First-principles data

| Crystal | Space group | Case | Functional | Result |
|---|---|---|---|---|
| TaTiGe₂Si₂ | #22 | on the lattice of ZrTiGe2Si2 | PBE | avg. NN distance rNN 2.651 Å; average Ta-site bond length (10 nearest neighbors) 2.825 Å |
| β-Si₃N₄ | - | - | PBEsol | directionally averaged hole effective mass (harmonic mean) 0.975 m₀ |